First-principles data

At the r²SCAN+D3(BJ) level, Cd2 Ge1 N4 Si1 (I-4) shows a calculated E_g^dir of 2.099 eV.

At the DD-RSH-CAM level, Hf1 O4 Ti1 (P-421m) shows a calculated E_g^dir of 5.164 eV.